First-principles data

At the DFT-PBEsol level, N4O2Zr9 (P-3c1) shows a bulk modulus of 204 GPa.

According to r2SCAN+D4, Sb2S (P-3m1) has a density of 5.52 g/cm³, an energy above competing phases of 69 meV/atom and a states at Fermi level of 0.04 per eV per atom.